{"compound": "CH* on Rh(111)", "method": "r²SCAN+rVV10//rev-vdW-DF2", "remark": "the same calculation in rev-vdW-DF2 missed its lab check; the slab's lower magnetic state isn't used", "formation energy referenced to gas-phase CH₄ and H₂ [eV]": 0.60}
{"compound": "CH₃C(C)CHC(C)CH₂* on Ru(101̄5)", "method": "optB88-vdW//rev-vdW-DF2", "remark": "the same calculation in rev-vdW-DF2 missed its lab check", "formation energy referenced to gas-phase CH₄ and H₂ [eV]": 4.55}
{"compound": "NBN* on Mo(321)", "method": "RPBE//rev-vdW-DF2", "remark": "the same calculation in rev-vdW-DF2 missed its lab check", "formation energy (gas-phase references: NH₃, BH₃, H₂) [eV]": -2.56}
{"compound": "low-density amorphous InGaZnO₄ (5.24 g/cm³) with one O atom replaced by N", "system": "at an O site originally bonded to Ga at 1.80 Å, Ga at 1.87 Å, Zn at 1.95 Å, Fermi level at the conduction band minimum, against ½N2 and ½O2", "method": "r2SCAN", "remark": "a learned potential made the glass; not checked against measurements, and a related check on crystals missed; one site in one model; the holes would rather be in the valence band", "E_form, charge state +1 [eV]": 5.88}
{"compound": "CCHCH(C)O adsorbed on Ir(211)", "method": "rev-vdW-DF2", "remark": "this method missed its lab check", "formation energy (gas-phase references: CH₄, H₂O, H₂) [eV]": 4.54}
{"compound": "CHCHC adsorbate on the silicon-terminated (111) face of TiSi₂ in the C54 structure", "method": "r²SCAN+rVV10//rev-vdW-DF2", "remark": "the same calculation in rev-vdW-DF2 missed its lab check", "formation energy referenced to gas-phase CH₄ and H₂ [eV]": 4.09}